DFT results

Q: What does r2SCAN+U shifted to the HSE06 gap give for Sr3FeRhO6 [R-3c, rhombohedral]?
A: The calculated onset above band gap is 0.08 eV, the onset of direct absorption at 10 per μm is 3.06 eV, the direct absorption at 589 nm is 0.00 per μm and the efficiency of an ideal solar cell 0.5 μm thick by direct absorption is 6.8 %.

Q: What does DFT-r2SCAN give for V5Mo2Al [I4/mmm, tetragonal]?
A: The colour CIELAB (L*) is 79, the colour CIELAB (a*) is 2, the colour CIELAB (b*) is -1 and the colour CIELAB (C*) is 2.